Compound; Space group; Method; Lowest Γ-point phonon frequency excluding acoustic modes (imaginary reported as negative) [cm⁻¹]
Sr3FeNb2O9; P-3m1; MACE-MPA-0 (machine-learned potential); -98.34